Computed values

Within HSE06, In2AlPSb2 (Cm) is found to have an atomic volume of 29.6 Å^3/atom.

La2ScSn2 (Immm) was studied in optB86b-vdW, where its D(E) averaged from about 0.2 eV below to about 0.2 eV above EF equals 1.018 states/eV per atom.